Simulation summary

Calculations on AlTe in P63/mmc with r2SCAN+D3(BJ)-ATM yield an enthalpy of formation of -0.21 eV per atom.